First-principles data

formula & symmetry & functional & computed E_gap [eV] \\
\hline
Li4Be3O5 & Imm2 & HSE & 7.68 \\